Calculations on SiCl4 adsorbed on bare β-Si3N4(0001) (coverage 0.67 per nm², intact) with r2SCAN+rVV10 (remark: the surface is metastable, as it has a lower form; at best metastable, as a reacted form is lower in r2SCAN+rVV10) yield a deformation energy of the surface of 1.16 eV, a deformation energy of the adsorbate of 3.30 eV, an interaction energy of the deformed adsorbate and surface of -7.36 eV, a nonlocal dispersion term of the adsorption energy of -0.52 eV, a zero-point energy change on adsorption of 0.04 eV and a highest harmonic wavenumber of the adsorbate of 587 cm-1.

Calculations on SiMe2Cl2 adsorbed on Si(100)-(2×1), with one H on each dimer atom (not dissociated, surface concentration 0.85E14 cm-2) with r2SCAN+rVV10 yield a deformation energy of the surface of 0.01 eV, a deformation energy of the adsorbate of 0.00 eV, an interaction energy of the deformed adsorbate and surface of -0.32 eV and a nonlocal dispersion term of the adsorption energy of -0.28 eV.

Calculations on SnCl<sub>4</sub> adsorbed at the bare (101) facet of anatase-phase TiO<sub>2</sub> (not dissociated, surface concentration 0.86E14 cm-2) with r2SCAN+rVV10 yield a deformation energy of the surface of 0.86 eV, a deformation energy of the adsorbate of 1.08 eV, an interaction energy of the deformed adsorbate and surface of -3.54 eV, a nonlocal dispersion term of the adsorption energy of -0.53 eV, a zero-point energy change on adsorption of 0.03 eV and a highest harmonic wavenumber of the adsorbate of 386 cm-1.

With r2SCAN+rVV10, we obtain for HCl on the bare surface of amorphous HfO<sub>2</sub> (not dissociated, surface concentration 0.84E14 cm-2) (remark: one small patch, and a learned potential made the glass; at best metastable, as a reacted form is lower in r2SCAN+rVV10) a deformation energy of the surface of 0.07 eV, a deformation energy of the adsorbate of 0.00 eV, an interaction energy of the deformed adsorbate and surface of -0.66 eV, a nonlocal dispersion term of the adsorption energy of -0.16 eV, a zero-point energy change on adsorption of 0.05 eV and a highest harmonic wavenumber of the adsorbate of 2831 cm-1.

Calculations on AlMe3 adsorbed on amorphous SiO2 with 4.1 OH per nm² (coverage 0.69 per nm², intact) with r2SCAN+rVV10 (remark: one small patch, and a learned potential made the glass; the surface is metastable, as it has a lower form; at best metastable, as a reacted form is lower in r2SCAN+rVV10) yield a deformation energy of the surface of 0.16 eV, a deformation energy of the adsorbate of 0.25 eV, an interaction energy of the deformed adsorbate and surface of -1.56 eV and a nonlocal dispersion term of the adsorption energy of -0.23 eV.

Calculations on RuO<sub>4</sub> adsorbate on non-crystalline Al<sub>2</sub>O<sub>3</sub> with an areal density of 7.2 OH groups per nm² (not dissociated, surface concentration 0.90E14 cm-2) with r2SCAN+rVV10 (remark: one small patch, and a learned potential made the glass; the surface is metastable, as it has a lower form) yield a deformation energy of the surface of 0.09 eV, a deformation energy of the adsorbate of 0.17 eV, an interaction energy of the deformed adsorbate and surface of -1.17 eV, a nonlocal dispersion term of the adsorption energy of -0.36 eV, a zero-point energy change on adsorption of 0.02 eV and a highest harmonic wavenumber of the adsorbate of 970 cm-1.

With r2SCAN+rVV10, we obtain for benzene adsorbed on TiN(111), with a full layer of NH in the places of the next N (not dissociated, surface concentration 1.08E14 cm-2) (remark: an idealized termination) a deformation energy of the surface of 0.01 eV, a deformation energy of the adsorbate of 0.00 eV, an interaction energy of the deformed adsorbate and surface of -0.49 eV and a nonlocal dispersion term of the adsorption energy of -0.34 eV.

With r2SCAN+rVV10, we obtain for PH3 adsorbed on bare Mo(110) (coverage 0.89 per nm², intact) (remark: at best metastable, as a reacted form is lower in r2SCAN+rVV10) a deformation energy of the surface of 0.05 eV, a deformation energy of the adsorbate of 0.12 eV, an interaction energy of the deformed adsorbate and surface of -0.69 eV, a nonlocal dispersion term of the adsorption energy of -0.22 eV, a zero-point energy change on adsorption of -0.04 eV and a highest harmonic wavenumber of the adsorbate of 2338 cm-1.

With r2SCAN+rVV10, we obtain for SiMeCl3 adsorbed on bare cubic TaN(100), distorted (not dissociated, surface concentration 0.65E14 cm-2) (remark: the thin slab distorts; the surface is metastable, as it has a lower form; at best metastable, as a reacted form is lower in r2SCAN+rVV10) a deformation energy of the surface of 0.57 eV, a deformation energy of the adsorbate of 3.07 eV, an interaction energy of the deformed adsorbate and surface of -6.43 eV and a nonlocal dispersion term of the adsorption energy of -0.61 eV.

Calculations on clean NiAl(110) with adsorbed GaCl<sub>3</sub> (not dissociated, surface concentration 1.08E14 cm-2) with r2SCAN+rVV10 (remark: at best metastable, as a reacted form is lower in r2SCAN+rVV10) yield a deformation energy of the surface of 0.22 eV, a deformation energy of the adsorbate of 2.05 eV, an interaction energy of the deformed adsorbate and surface of -4.45 eV, a nonlocal dispersion term of the adsorption energy of -0.42 eV, a zero-point energy change on adsorption of 0.01 eV and a highest harmonic wavenumber of the adsorbate of 411 cm-1.

Calculations on CH3 adsorbed on Si0.5Ge0.5(100)-(2×1), with one H on each dimer atom (coverage 0.82 per nm², intact) with r2SCAN+rVV10 (remark: one random arrangement of the alloy; at best metastable, as a reacted form is lower in r2SCAN+rVV10; a bond of the surface opens) yield a deformation energy of the surface of 2.61 eV, a deformation energy of the adsorbate of 0.36 eV, an interaction energy of the deformed adsorbate and surface of -4.18 eV, a nonlocal dispersion term of the adsorption energy of -0.11 eV, a zero-point energy change on adsorption of 0.17 eV and a highest harmonic wavenumber of the adsorbate of 3102 cm-1.

Calculations on NO adsorbed on unsupported graphene (not dissociated, surface concentration 0.77E14 cm-2) with r2SCAN+rVV10 yield a deformation energy of the surface of 0.00 eV, a deformation energy of the adsorbate of 0.00 eV, an interaction energy of the deformed adsorbate and surface of -0.16 eV, a nonlocal dispersion term of the adsorption energy of -0.09 eV, a zero-point energy change on adsorption of 0.01 eV and a highest harmonic wavenumber of the adsorbate of 1910 cm-1.